Computed values

## Hg3SeS2 in C2
r2SCAN+rVV10 results
net spin moment: 0.00 μB/atom

## TiPbTeO$_{6}$ in P312, trigonal
HSE06 results
calculated band gap: 2.79 eV

## USbSe$_{4}$ in C2/m, monoclinic
r2SCAN+rVV10 results
enthalpy of formation: -0.85 eV/atom

## Ti$_{2}$MnO$_{4}$ in I4$_{1}$/a, tetragonal
r2SCAN+U+rVV10 results
calculated band gap: 0.70 eV